DFT results

compound; case; functional; remark; energy of the pre-reaction complex relative to the gas-phase molecule and the bare glass [eV]
amorphous hydrogenated silicon with 10 at.% hydrogen content (simulated as H12Si108); reaction Si-Si + CH3OH → Si-OCH3 + H-Si of one molecule with one Si-Si bond, at one 2.45 Å bond picked for a low transition state, with the attacked Si bonded to 1 H and 3 Si, and the leaving Si to 4 Si at angles of 109°, 119° and 122° to the bond; r2SCAN on r2SCAN+rVV10 geometries; "not checked against measurements; a learned potential made the glass; some cells of the glass have a lower form"; -0.16